crystal & symmetry & functional & result \\
\hline
Zr2PdLi3Al2 & P3m1 & SOGGA & atomic volume 16.4 A^3/atom \\
SnPb4S5 & R-3m & hybrid DFT (HSE06) & computed direct band gap 0.612 eV \\